{"formula": "amorphous indium gallium zinc oxide with an atomic ratio of In:Ga:Zn = 1:3:6", "case": "Ga atom (bonded to 4 O; 2.50 Å from the defect) at an O vacancy holding two H (charge 0; as two H on metals; the missing O was bonded to 2 Ga and 1 Zn; nearest metals Ga at 1.8 Å, Ga at 1.9 Å, Zn at 2.5 Å, Ga at 2.6 Å and Zn at 3.2 Å)", "xc": "HSE06 on r2SCAN geometries", "remark": "such values missed their lab check; a learned potential made the glass", "quadrupole coupling C_Q of ⁷¹Ga [MHz]": 19.3}
{"formula": "amorphous In-Ga-Zn oxide (In:Ga:Zn = 1:4:1)", "case": "Ga atom (bonded to 4 O; 3.16 Å from the defect) at an O vacancy (charge +2; the missing O was bonded to 1 In, 1 Ga and 1 Zn; nearest metals Zn at 2.2 Å, In at 2.4 Å, Ga at 2.7 Å, Ga at 3.2 Å and Ga at 3.8 Å)", "xc": "LAK on r2SCAN geometries", "remark": "such values missed their lab check; a learned potential made the glass", "quadrupole coupling C_Q of ⁷¹Ga [MHz]": 16.1}